Simulation summary

[r²SCAN+D3(BJ)] SnSeS (P2/m, #10): highest zone-centre vibration of the computed cell = 316.3 cm⁻¹, energy of mixing from SnS2 and SnSe2 in the P-3m1 structure = 6.859 meV/atom
[PBEsol] SnPbGe2Se4 (P4/mmm, #123): highest zone-centre vibration of the computed cell = 146.0 cm⁻¹, shear modulus (Hill average) = 37.18 GPa, Young's modulus (Hill average) = 92.06 GPa, Poisson's ratio (Hill average) = 0.238, longitudinal speed of sound in a polycrystal = 4.046 km/s, transverse speed of sound in a polycrystal = 2.373 km/s
[r2SCAN] Bi2Se2S (Pnma, #62): highest zone-centre vibration of the computed cell = 260.6 cm⁻¹
[SevenNet-0 (machine-learned potential)] Ag4BC3 (P-6m2): highest zone-centre vibration of the computed cell = 1946 cm⁻¹
[PBEsol] In3GaSb4 (P-43m): highest zone-centre vibration of the computed cell = 195.7 cm⁻¹, energy of mixing from InSb and GaSb in the F-43m structure = 9.209 meV/atom
[PBEsol] ZrSi2N4 (Fd-3m): highest zone-centre vibration of the computed cell = 941.8 cm⁻¹
[SevenNet-l3i5 (machine-learned potential)] K2WBr3Cl3 (Fmm2, #42): highest zone-centre vibration of the computed cell = 298.6 cm⁻¹
[PBEsol] BaPbHfZrO6 (Pmmm, #47): highest zone-centre vibration of the computed cell = 798.7 cm⁻¹